Simulation summary

Ag2Sn2Y (space group I4/mmm, No. 139) by DFT (r2SCAN) → mean Bader effective charge QB of Y 1.66 e, mean Bader effective charge QB of Ag -0.30 e, mean Bader effective charge QB of Sn -0.53 e